DFT results

Mn3ScB2 (space group P6/mmm) was studied in r²SCAN, where its heat of formation equals -0.36 eV atom⁻¹. Within r²SCAN, Ru5Sc6 (space group Immm) is found to have a heat of formation of -0.50 eV atom⁻¹. ordered Rb0.5K0.5AsS2 (space group C2) was studied in r²SCAN+rVV10, where its heat of formation equals -0.74 eV atom⁻¹. Within r²SCAN+rVV10, Ba3GeI2 (space group Fddd) is found to have a heat of formation of -1.44 eV atom⁻¹. ZnCo2Y5 (space group I4/mcm) was studied in r²SCAN, where its heat of formation equals -0.11 eV atom⁻¹. Within r²SCAN+U, RbUBr4 (space group C2/c) is found to have a heat of formation of -1.84 eV atom⁻¹. Pt2CuB (space group Cmcm) was studied in r²SCAN, where its heat of formation equals -0.26 eV atom⁻¹. Within r²SCAN, Hf2ZrRu3 (space group P-3m1) is found to have a heat of formation of -0.81 eV atom⁻¹. Pd9V2Sc (space group P4/mmm) was studied in r²SCAN, where its heat of formation equals -0.47 eV atom⁻¹. Within r²SCAN, Bi2AcO4At (space group P4/mmm) is found to have a heat of formation of -1.98 eV atom⁻¹. Within r²SCAN+rVV10, NaLi5At6 (space group C2/m) is found to have a heat of formation of -1.16 eV atom⁻¹. SnNiSrGe2 (space group I4mm) was studied in r²SCAN, where its heat of formation equals -0.41 eV atom⁻¹. Within r²SCAN, copper(I) hexafluoroarsenate (space group Fm-3m) is found to have a heat of formation of -2.00 eV atom⁻¹. TaZrInO6 (space group P-31c) was studied in r²SCAN, where its heat of formation equals -2.90 eV atom⁻¹. Within r²SCAN, Al5Mg (space group P1) is found to have a heat of formation of 0.06 eV atom⁻¹. AlZnKF6 (space group Pnma) was studied in r²SCAN, where its heat of formation equals -3.31 eV atom⁻¹. ordered Ta0.5Nb0.5P (space group Imm2) was studied in r²SCAN, where its heat of formation equals -1.07 eV atom⁻¹. Within r²SCAN, CaCr4S8 (space group R-3m) is found to have a heat of formation of -1.12 eV atom⁻¹. Within r²SCAN+rVV10, DyTbK2Se4 (space group P2/m) is found to have a heat of formation of -2.06 eV atom⁻¹. Within r²SCAN+rVV10, Ba2Cu2Ga (space group R-3m) is found to have a heat of formation of -0.18 eV atom⁻¹. Within r²SCAN+U, CrMnBa2O6 (space group C2/m) is found to have a heat of formation of -2.55 eV atom⁻¹. Within r²SCAN+U, PdCuTlF5 (space group Imma) is found to have a heat of formation of -1.74 eV atom⁻¹. Within r²SCAN, Tl2EuNa (space group Fm-3m) is found to have a heat of formation of -0.36 eV atom⁻¹. PdBa4TeI2 (space group P2/m) was studied in r²SCAN+rVV10, where its heat of formation equals -1.46 eV atom⁻¹. Within r²SCAN, Zn3Cu5 (space group Cmmm) is found to have a heat of formation of -0.09 eV atom⁻¹. Sn3PtIrRhLa3 (space group P-6) was studied in r²SCAN, where its heat of formation equals -1.02 eV atom⁻¹. Within r²SCAN, Pb3Ra2O8 (space group C2/m) is found to have a heat of formation of -1.64 eV atom⁻¹. Within r²SCAN+U+rVV10, Rb3MnGe2Br9 (space group P-3m1) is found to have a heat of formation of -1.29 eV atom⁻¹. Within r²SCAN+U, FeZnGd2O6 (space group R-3) is found to have a heat of formation of -2.64 eV atom⁻¹. Within r²SCAN, MoY2Ba3O9 (space group P-3m1) is found to have a heat of formation of -3.18 eV atom⁻¹. Within r²SCAN, VPd2Ag (space group P4/mmm) is found to have a heat of formation of -0.20 eV atom⁻¹. Within r²SCAN, A15 vanadium-gallium (space group Pm-3n) is found to have a heat of formation of -0.25 eV atom⁻¹.